Calculated properties

HSE06 + SOC gives the interface of GaN with AlN, coherently strained to (0001)-oriented Al₀.₉₃₇₅Ga₀.₀₆₂₅N (remark: this method failed a lab check: barrier for holes) a valence band offset ΔEv (positive if lower in AlN) of 0.867 eV. In the lab, the interface of GaN with AlN shows a valence band offset of 0.57 eV (in size, listed as AlN/GaN, c-sapphire substrate).

a dielectric-dependent hybrid + SOC predicts that the interface of AgTa₀.₇₅Sb₀.₂₅O₃ with KNb₀.₂₅Sb₀.₇₅O₃, coherently strained to (001)-oriented KNb₀.₂₅Sb₀.₇₅O₃ has a valence band offset ΔEv (positive if lower in KNb₀.₂₅Sb₀.₇₅O₃) of 0.799 eV, a theoretical band gap Eg of AgTa₀.₇₅Sb₀.₂₅O₃ of 3.348 eV and a theoretical band gap Eg of KNb₀.₂₅Sb₀.₇₅O₃ of 3.201 eV.